First-principles data

1. antipolar orthorhombic (Pbca) ZrO2 doped with 6.25 cat.% Ag, charge-compensated by oxygen vacancies on 4.69% of the O sites, cell and ions relaxed to zero stress, single Zr30Ag2O61 SQS cell: r2SCAN (remark: not checked against measurements) smallest pseudocubic lattice constant 5.038 angstrom, middle pseudocubic lattice parameter 5.146 angstrom, longest cell edge in the pseudocubic setting 5.268 angstrom
2. Nb4N3 (I4/mmm), Cr migration by the vacancy mechanism, on Nb's site, paired with a vacancy of Nb: RPBE on r2SCAN geometries (remark: not checked against measurements) solute–vacancy binding enthalpy at 0 K (positive when the pair is bound) 0.08 eV